| compound | system | method | remark | result |
|---|---|---|---|---|
| a-InZnO (In:Zn = 1:5) | O atom (of a hydroxyl; neighbours Zn at 2.04 Å (which has 4 O), Zn at 2.13 Å (4 O), Zn at 2.17 Å (5 O); H at 0.975 Å; 0.97 Å from the defect) at interstitial H (charge +1; as a hydroxyl; nearest metals Zn at 2.4 Å, Zn at 2.4 Å, Zn at 2.5 Å, Zn at 2.8 Å and Zn at 2.8 Å) | HSE06 ΔSCF on r²SCAN geometries | a learned potential made the glass; without the cell's charged background, about 0.2 eV higher per unit of positive charge | XPS chemical shift ΔEb of the O 1s level relative to its mean in the defect-free film 1.67 eV |
| interstitial W atom in normal-density a-SiO2 generated by bond switching | q = +1, mean over supercells | r2SCAN | not checked against measurements; the glass is a bond-switching model; a lower path may be missing; an electronic state is unsure | migration barrier over 10 Å from the lowest-energy site 2.30 eV |